First-principles data

* glassy Ga2O3, Ga atom (bonded to 4 O; 3.34 Å from the defect) at an O vacancy holding one H (charge +1; as H on metal; the missing O was bonded to 3 Ga; nearest metals Ga at 1.7 Å, Ga at 2.1 Å, Ga at 2.3 Å, Ga at 3.3 Å and Ga at 3.3 Å): HSE06 on r2SCAN geometries (remark: such values missed their lab check; a learned potential made the glass; the sign means little, as η is near 1) quadrupole coupling C_Q of ⁷¹Ga 18.5 MHz
* a-Ga-Zn-O (cation ratio Ga:Zn = 1:1), Ga atom (bonded to 4 O; 3.79 Å from the defect) at an O vacancy holding two H (charge +2; as one H on metal and a hydroxyl; the missing O was bonded to 2 Ga and 1 Zn; nearest metals Ga at 1.9 Å, Ga at 1.9 Å, Ga at 3.5 Å, Zn at 3.8 Å and Ga at 3.8 Å): HSE06 on r2SCAN geometries (remark: such values missed their lab check; a learned potential made the glass; includes a lasting rearrangement of the glass) quadrupole coupling C_Q of ⁷¹Ga -15.2 MHz
* a-In-Ga-O (cation ratio In:Ga = 2:1), Ga atom (bonded to 4 O; 3.43 Å from the defect) at interstitial H (charge -1; as H on metal; nearest metals Ga at 1.6 Å, In at 2.1 Å, Ga at 3.0 Å, Ga at 3.1 Å and Ga at 3.4 Å): HSE06 on r2SCAN geometries (remark: such values missed their lab check; a learned potential made the glass; usually not the lowest form at this charge) quadrupole coupling C_Q of ⁷¹Ga 24.5 MHz
* a-Ga-Zn-O (cation ratio Ga:Zn = 5:1), Ga atom (bonded to 4 O; 2.88 Å from the defect) at an O vacancy with one H 2.4 Å away (charge -1; as H on metal; the missing O was bonded to 2 Ga and 1 Zn; the metals nearest to the vacant site are Ga at 1.5 Å, Zn at 1.7 Å, Ga at 2.1 Å, Ga at 2.6 Å and Ga at 2.9 Å): DFT (r2SCAN) (remark: such values missed their lab check; a learned potential made the glass; metals trap two of the electrons) quadrupole coupling C_Q of ⁷¹Ga 13.2 MHz, field-gradient asymmetry η 0.62
* amorphous InGaZnO_x (In/Ga/Zn molar ratio 1/4/1), Ga atom (bonded to 4 O; to 5 O without the defect; 2.04 Å from the defect) at an O vacancy holding one H (charge +1; as H on metal; the missing O was bonded to 1 In and 2 Ga; nearest metals Ga at 2.0 Å, In at 2.1 Å, Ga at 2.2 Å, Ga at 3.1 Å and In at 3.6 Å): LAK on r2SCAN geometries (remark: such values missed their lab check; a learned potential made the glass) quadrupole coupling C_Q of ⁷¹Ga -24.1 MHz
* amorphous Ga-Zn oxide (Ga:Zn = 2:1), Ga atom (bonded to 4 O; 3.52 Å from the defect) at an O vacancy holding one H (charge -1; as H on metal; the missing O was bonded to 3 Ga; nearest metals Ga at 1.7 Å, Ga at 1.8 Å, Ga at 2.2 Å, Zn at 2.9 Å and Ga at 3.1 Å): LAK on r2SCAN geometries (remark: such values missed their lab check; a learned potential made the glass; metals trap two of the electrons) quadrupole coupling C_Q of ⁷¹Ga 14.0 MHz
* a-In-Ga-O (cation ratio In:Ga = 1:2), Ga atom (bonded to 4 O; to 5 O without the defect; 2.70 Å from the defect) at an O vacancy holding two H (charge +2; as one H on metal and a hydroxyl; the missing O was bonded to 2 In and 1 Ga; nearest metals Ga at 1.9 Å, In at 2.3 Å, In at 2.4 Å, In at 3.4 Å and Ga at 3.5 Å): DFT (r2SCAN) (remark: such values missed their lab check; a learned potential made the glass; includes a lasting rearrangement of the glass; the sign means little, as η is near 1) quadrupole coupling C_Q of ⁷¹Ga 28.7 MHz, field-gradient asymmetry η 0.99
* amorphous InGaZnO_x (In/Ga/Zn molar ratio 1/1/4), Ga atom (bonded to 4 O; 3.32 Å from the defect) at interstitial H (charge -1; as H on metal; nearest metals Zn at 1.6 Å, Ga at 2.2 Å, Ga at 2.6 Å, Ga at 3.0 Å and Zn at 3.1 Å): LAK on r2SCAN geometries (remark: such values missed their lab check; a learned potential made the glass; usually not the lowest form at this charge; includes a lasting rearrangement of the glass) quadrupole coupling C_Q of ⁷¹Ga 14.0 MHz